Calculated properties

r²SCAN+rVV10 predicts that PbK2F6 [P-3m1] has a volume of 15 Å³ per atom.

r2SCAN gives NbTb3O7 [Cmcm] a volume of 13 Å³ per atom.

r²SCAN+rVV10 predicts that TiOBr2 [Imm2] has a volume of 22 Å³ per atom.

r²SCAN+rVV10 gives CsSiHS [P21/m] a volume of 25 Å³ per atom.

PBE predicts that Ir2Mo4Ba3P6 [I4/mmm] has a volume of 21 Å³ per atom.

r²SCAN+rVV10 gives Pt3CaO4 [Pm-3n] a volume of 12 Å³ per atom.

r2SCAN gives Li3MgAlTe4 [Pnma] a volume of 28 Å³ per atom.

r²SCAN+rVV10 predicts that CuBi2TlSe4 [R3m] has a volume of 27 Å³ per atom.